Simulation summary

## barium zirconium oxide Ba6ZrO8 [Fm-3m]
r²SCAN results
highest principal lattice thermal conductivity (LTC) at room temperature from an r2SCAN phonon BTE calculation: 1.80 W/(m K)
lattice thermal conductivity enhancement on isotopic purification at room temperature (r2SCAN): 0.13 %

## rubidium hafnium oxide Rb2HfO3 [Pnma], temperature: 300
r²SCAN results
highest principal lattice thermal conductivity (LTC) at room temperature from an r2SCAN phonon BTE calculation: 1.90 W/(m K)
isotopically pure average lattice thermal conductivity at room temperature (r2SCAN, BTE): 1.11 W/(m K)
Γ_4ph/Γ_total of heat-carrying phonons at room temperature (r2SCAN, BTE): 31.8 %
r2SCAN BTE mean free path Λ50 at 50% thermal conductivity accumulation at room temperature: 2.1 nm
lattice thermal conductivity along the a axis at room temperature from the Boltzmann transport equation with r2SCAN: 1.90 W/(m K)
κL along b at room temperature (r2SCAN, phonon BTE): 0.65 W/(m K)

## ordered MgSe0.8S0.2 [Cmc21], temperature: 300
r²SCAN results
highest principal lattice thermal conductivity (LTC) at room temperature from an r2SCAN phonon BTE calculation: 12.90 W/(m K)
isotopically pure average lattice thermal conductivity at room temperature (r2SCAN, BTE): 11.17 W/(m K)
Γ_4ph/Γ_total of heat-carrying phonons at room temperature (r2SCAN, BTE): 11.8 %
r2SCAN BTE mean free path Λ50 at 50% thermal conductivity accumulation at room temperature: 127.4 nm
lattice thermal conductivity along the a axis at room temperature from the Boltzmann transport equation with r2SCAN: 8.64 W/(m K)
κL along b at room temperature (r2SCAN, phonon BTE): 10.37 W/(m K)

## Y2O2Se (yttrium oxyselenide) [P-3m1]
r²SCAN results
highest principal lattice thermal conductivity (LTC) at room temperature from an r2SCAN phonon BTE calculation: 15.75 W/(m K)

## Ca2AsI [R-3m]
r²SCAN results
highest principal lattice thermal conductivity (LTC) at room temperature from an r2SCAN phonon BTE calculation: 2.57 W/(m K)

## cubic cadmium peroxide
r²SCAN results
highest principal lattice thermal conductivity (LTC) at room temperature from an r2SCAN phonon BTE calculation: 9.78 W/(m K)

## InSbTe3 [P21/m], temperature: 300
r²SCAN+rVV10 results
remark: without scattering by electrons
highest principal lattice thermal conductivity (LTC) at room temperature from an r2SCAN phonon BTE calculation: 1.64 W/(m K)
isotopically pure average lattice thermal conductivity at room temperature (r2SCAN, BTE): 1.20 W/(m K)
lattice thermal conductivity along the a axis at room temperature from the Boltzmann transport equation with r2SCAN: 1.43 W/(m K)
κL along b at room temperature (r2SCAN, phonon BTE): 1.64 W/(m K)
κL,c(300 K) from DFT (r2SCAN) + phonon BTE: 0.51 W/(m K)

## FePS [P21/c]
r²SCAN results
highest principal lattice thermal conductivity (LTC) at room temperature from an r2SCAN phonon BTE calculation: 66.29 W/(m K)
lattice thermal conductivity enhancement on isotopic purification at room temperature (r2SCAN): 5.4 %